Calculated properties

Crystal, Symmetry, Case, Theory, Remark, Result, experiment
Ga2AsSb, P1, "Ge substituting for Ga (site 8 of 8), 1 in 16", r²SCAN, -, computed largest energy gap near the Fermi level 0.239 eV; computed energy of the lowest unoccupied state relative to the highest occupied state 0.000 eV, "undoped GaAs0.5Sb0.5 (alloy, F-43m): band gap = 0.81 eV"
namansilite (NaMnSi2O6), -, "Pt_Mn, 1 in 4", r²SCAN, -, cell spin magnetic moment 13 μ_B; maximum local spin moment 4.090 μ_B, -
SrCuInS3, "Cmcm, orthorhombic", "neutral In_Sr, 36-atom cell, from the pure elements", HSE, doubtful: it includes the strain energy of another functional's geometry, formation enthalpy 4.62 eV, -
SrReSi, P4/nmm, -, GGA-PBEsol, -, density of states within about 0.4 eV of the Fermi energy 0.821 states/eV per atom, -
InGaS3, "Cmc21, orthorhombic", "2D form, 2 layers", HLE17, -, IP 8.38 eV, -
VCr3Pt12, "Im-3m, cubic", -, GGA-PBEsol, -, volume per atom 14.4 Å^3/atom, -
MnFe3PtNi3, P4mm, "(110) surface, 7.3 Å film", SevenNet-0 (machine-learned potential), -, surface energy 1.53 J/m2, -
Pt9Ge5As, "Pm, monoclinic", close pair, HSE, -, density of states within about 0.4 eV of the Fermi energy 0.299 states/eV per atom, -
KIBr2, "R-3m, rhombohedral", "(10-10) surface plane, 9.1 Å film", HSE, -, surface energy 0.11 J/m2, -
Mg2YAs2, P-3m1, "(10-11) surface, 13.1 Å film", LDA, doubtful: it includes the strain energy of another functional's geometry, surface energy 0.75 J/m2, -
WC-type ZrTe, -, "In_Zr, 1 in 18", PET-OMAD-S (machine-learned potential), -, substitutional energy 2.48 eV, -
MgHgTe2, "I-42d, tetragonal", -, PET-OMAD-S (machine-learned potential), -, elastic constant C44 12.96 GPa; νH 0.397; longitudinal wave velocity of the polycrystalline aggregate 2.859 km s⁻¹; polycrystalline transverse sound velocity 1.182 km s⁻¹; Debye temperature (elastic) 123.0 K, -